First-principles data

formula, space group, case, theory, "near-Fermi-level density of states (DOS, window half-width ≈ 0.4 eV) [states/eV per atom]"
Nb2CO, No. 187, "neutral O self-interstitial (O_i), 36-atom cell", GGA-PBE, 0.137
LiSr4Mg, I422, -, GGA-PBEsol, 1.130